First-principles data

- bulk diffusion of oxygen in bcc tantalum: PBEsol (remark: the same calculation in r2SCAN missed its lab check) interstitial O migration barrier 1.04 eV